First-principles data

Q: What does PBEsol give for cubic MnAl intermetallic (space group Pm$\bar{3}$m) (under biaxial strain of +0.8% in the (001) plane)?
A: The volume is 12.4 Å³ per atom.